First-principles data

Tl8C4Te2SeS [R3m] by PBE+D3 (remark: doubtful: it includes the strain energy of another functional's geometry) → energy of mixing from Tl4C2TeSe and Tl4C2TeS in the R3m structure 0.053 meV/atom